| Compound | Case | Theory | Remark | Calculated average energy of the Sb s in-gap band measured from the valence-band maximum [eV] | Calculated bottom of the Sb s in-gap level, above E_VBM [eV] | Calculated top of the Sb s level in the gap above the valence band edge [eV] | Percentage occupation of the Sb s level in the gap [%] | Sb-atom weight of the Sb s gap level [%] |
|---|---|---|---|---|---|---|---|---|
| α-Ga2O3 (R-3c) with Sb at 3.12% of the Ga positions and a dopant density of 1.3 × 10²¹ /cm³ | periodically repeated neutral dopants, lattice constants fixed at the undoped r2SCAN values, no SOC | LAK on r2SCAN geometries | not checked against measurements | 2.78 | 2.54 | 2.83 | 100 | 36 |